[DFT-PBEsol] CoTiNi2Ge4 [Pm], +3% biaxial strain in the (100) plane: density of states within about 0.2 eV of the Fermi level = 0.508 states/eV per atom, energy relative to the unstrained cell = 5.722 meV/atom, mean in-plane stress, positive in tension = 2.112 GPa